Computed values

r²SCAN run on CoNi₅Ti₆ (space group No. 12) finished: μ_0M_s = 0.14 T, Fermi-level spin polarization = 9 %
r2SCAN shifted to the HSE06 gap run on 2H-NaS₂Ta finished: n(E ⊥ c) at 589 nm = 4.84, index of refraction for c-polarized light (589 nm) = 2.92